DFT results

PBEsol gives the (100) surface of RhGe (space group Pnma) (8.6 Å film) a density of states N(E) averaged over approximately E_F ± 0.2 eV of 0.681 states/eV per atom. PET-MAD-S 1.6 (machine-learned potential) gives substitutional As on the C site (3-fold site) in TiAl3C3 (space group No. 194) (site fraction 1/18) a substitution energy of 0.84 eV. LDA gives the (11-20) surface of HfTiTaN3 (space group P3m1) (9.2 Å film) an average nearest-neighbor distance ⟨d_NN⟩ of 2.065 angstrom, a film thickness t from the outermost nuclear positions of 7.663 angstrom and a minimum nearest-neighbour distance of 1.945 angstrom. MACE-MPA-0 (machine-learned potential) gives SnGe2N4 (space group No. 122) a longitudinal wave speed c_L in a polycrystal of 6.543 km/s, a v_t (polycrystal) of 3.347 km/s and a Debye temperature (elastic) of 475.9 K. PBE gives YTi2Ga4 (space group No. 139) a density of states N(E) averaged over approximately E_F ± 0.4 eV of 0.802 states/eV per atom. HSE06 predicts that SnHfGeSiO8 (space group No. 6) (remark: doubtful: it includes the strain energy of another functional's geometry) has a mixing energy relative to SnGe2SiO8 and SnHf2SiO8 in the Pm structure of 20.98 meV/atom. r2SCAN gives substitutional C on the N site (site 2 of 3) in GaAl5N6 (space group No. 157) (site fraction 1/18) a length of lattice vector a of 5.410 angstrom, a c of 5.050 angstrom, an average distance from the impurity site to the 4 nearest atoms of 1.961 angstrom and a per-atom volume change ΔV/V_0 of 1.018 %. SevenNet-l3i5+D3(BJ) (machine-learned potential) gives Rb4CaCd3Cl12 (space group Im-3m) a volume per atom of 29.0 Å³ per atom. PBE predicts that Ge3Si5 (space group No. 160) has a length of lattice vector a of 3.945 angstrom and a c of 38.62 angstrom. PBEsol gives the Na2CdSnSe4(010) surface (space group No. 12) (4.0 Å slab) an electron affinity (EA) of 3.55 eV. B3LYP predicts that Na2TaNbO6 (space group No. 148) has a calculated widest DOS gap near the Fermi level E_F of 4.062 eV and a calculated energy separation between the highest filled and lowest empty states of 4.062 eV. PBE gives GdLi (space group Pm-3m) (remark: doubtful) a density of states N(E) averaged over approximately E_F ± 0.2 eV of 1.462 states/eV per atom and a spin polarization near E_F of -23.30 %. PBE predicts that the Mg3ZnO4(11-20) surface (space group No. 156) (8.2 Å slab) has an electron affinity (EA) of 3.17 eV. PBE gives the (100) surface of InSn2 (space group P21) (8.9 Å film) a WF of 3.85 eV. r2SCAN gives the (110) surface of ZnO (space group F-43m) (11.3 Å film) an ionization potential of 6.10 eV. When ZnO (P63mc) is measured, the ionisation energy is 7.92 eV. PBE gives W a density of states N(E) averaged over approximately E_F ± 0.2 eV of 0.446 states/eV per atom and an average Fermi velocity of 8.097 10⁵ m/s.